| Crystal | Symmetry | Case | Functional | Remark | Result |
|---|---|---|---|---|---|
| Hf | P6_3/mmc, #194 | interstitial Li (Li_{i}) diffusion | r2SCAN meta-GGA | not checked against measurements; activation energies built on it missed their lab check | migration barrier Em (∥ [001]) 0.28 eV; migration barrier in all three dimensions 0.71 eV |
| amorphous In-Zn-O with In:Zn = 2:1 | - | Zn atom (bonded to 5 O; 3.85 Å from the defect) at an O vacancy holding two H (charge +2; as one H on metal and a hydroxyl; the missing O was bonded to 4 In; nearest metals In at 1.9 Å, In at 2.0 Å, In at 2.4 Å, In at 2.6 Å and In at 3.3 Å) | r2SCAN meta-GGA | not checked against measurements; a learned potential made the glass; includes a lasting rearrangement of the glass; without the cell's charged background, about 0.2 eV higher per unit of positive charge; with the core hole its sign may differ | Zn 1s XPS binding energy shift (initial-state approximation) referenced to the mean of all Zn sites in the defect-free film -0.35 eV; initial-state contribution to the Zn 1s binding energy shift, referenced to the same atom with no defect present 0.22 eV |
| reaction Ni(tmeda)* → Ni* + tmeda* on Si-terminated NiSi2(111) precovered with 5.2 Cl per nm² | - | 1.15 nm² cell, tmeda: tetramethylethylenediamine | RPBE//rev-vdW-DF2 | the top lies below the separated reactants or products | Ea from the adsorbed reactant 0.34 eV; Ea of the reverse step, with the products adsorbed apart as the reference -0.19 eV; ΔEa,app (covered − clean), with gas-phase reference states -0.28 eV |
| amorphous In-Ga-Zn-O (In:Ga:Zn = 3:2:1) | - | O atom (bonded to 4 In at 2.16 to 2.25 Å), pristine, quenched model 4 | LAK on r2SCAN geometries | such values missed their lab check; a learned potential made the glass | oxygen-17 quadrupolar coupling C_Q 2.94 MHz |
| fluorine loss from adsorbed SiF2I2 (SiF2I2* → SiFI2* + F*) on the Mo/Si-terminated (110) slab of tetragonal MoSi2 | - | - | RPBE//rev-vdW-DF2 | the barrier may be too low, as DFT didn't follow the whole path | Ea from the adsorbed reactant 0.71 eV; transition-state energy referenced to the vapor-phase reactant -0.04 eV |
| rhombohedral Sb2Te3 | - | Ag incorporated on the Sb sublattice | r2SCAN+rVV10 with HSE06 band edges | a further charge may be stable; this method missed its lab check | most positive thermodynamically stable charge state 0.00 e; lowest stable net charge -2 e |
| Al0.25Ga0.75N capped with Si3N4 on its polar surfaces | - | Si atom (bonded to 4 N at 1.65 to 1.86 Å; 3.3 Å from the defect's centre; 5.1 Å into the amorphous Si3N4 from the interface at the metal face (0001) of Al0.25Ga0.75N) at interstitial H (charge +1; 4.7 Å into the amorphous Si3N4 from the interface at the N face (000-1) of Al0.25Ga0.75N) in a stack | r2SCAN ΔSCF on HSE06 geometries | atoms' shifts narrowly missed their lab check; one small model of the interface; the frozen core made Si's shifts 12% too large in test molecules | Si 2p CLS vs. mean BE inside defect-free a-Si3N4 0.65 eV |
| amorphous In-Ga-Zn oxide (In:Ga:Zn = 10:1:1) | - | nearest metal to an H on metal at an O vacancy holding one H (charge +1) | HSE06 ΔSCF on r2SCAN geometries | not checked against measurements; a learned potential made the glass; without the cell's charged background, about 0.2 eV higher per unit of positive charge; some sites aren't minima in HSE06 | Ga 2p core-level shift (CLS) averaged over 6 Ga sites and referenced to the mean Ga binding energy in the defect-free film 0.19 eV; minimum Ga 2p core-level binding-energy shift over 6 Ga sites (relative to the Ga mean in the defect-free film) -0.04 eV; highest Ga 2p core-level shift among 6 Ga sites, relative to the mean Ga 2p binding energy of the defect-free film 0.73 eV |
| Sc–N bond breaking in Sc(OH)2(H2O)-NHSc(OH)2(H2O) (ScN model cluster) by H2O2(aq) with its O–O bond retained | - | with 3 extra explicit water molecules and 1 M etchant, route where the new group first attaches to the metal | ωB97M-V/SMD//B3LYP-D4 | this method missed its lab check; the metal has fewer neighbors than in many solids, so may react far more easily than its film; the metal may hold too few waters; ωB97M-V's barriers on metals are below measured ones; forms with a further bridge, which can be much lower, were left out | largest free energy barrier at 25 °C measured from the reactants or any preceding on- or off-pathway minimum 56.3 kJ/mol; base-10 logarithm of the per-bond Eyring rate in s⁻¹ at 25 °C and an etchant concentration of 1 mol L⁻¹ 2.9 |
| aqueous [Ru(C2O4)(OH)(H2O)3]⁻ | - | octahedral, singlet, ligand bound by 2 carboxyl O; ligand, in any protonation state: oxalate | B3LYP-D4/C-PCM with no outer waters | - | largest harmonic wavenumber 3809 1/cm |
| zinc-blende GaAs | - | N at an interstitial site, charge state -1, Cs symmetry | HSE06 at r2SCAN's lattice | - | bond length r(N–As) at the defect centre (64-site cell, one-point Brillouin-zone sampling) 1.840 Å |
| HfSiO4 | I4_1/amd, #141 | N at an interstitial site | r2SCAN with HSE06 band edges | a lower state may be missing; a charge may not be stable; an unsure finite-size correction; the carriers may be the host's own; the host's gap may be too narrow | trap level Et − Ev (5+/4+) 0.04 eV; trap depth Ec − Et (5+/4+) 7.21 eV |